Computed values

compound	case	method	remark	result
amorphous In-Ga-Zn oxide (In:Ga:Zn = 1:3:6)	O atom (bonded to 1 Ga and 3 Zn at 1.90 to 2.10 Å), defect-free, quenched sample 4	r2SCAN	such values missed their lab check; a learned potential made the glass	quadrupole coupling C_Q of ¹⁷O 3.01 MHz; field-gradient asymmetry η 0.70
α-cristobalite SiO2(101) with 4.9 single silanols per nm²	band of the antisymmetric deformation of CH3 bonded to O (mixed with the antisymmetric deformation of CH3 bonded to C; 2 modes per cell) at the reacting site after the step O-H* + Hf(MeCp)2Me(OMe) → O-Hf(MeCp)2(OMe)* + CH4, 1.6 nm² cell	rev-vdW-DF2	such values missed their lab check in r2SCAN+rVV10; the product may have lower forms	harmonic wavenumber (intensity-weighted mean) 1444 cm-1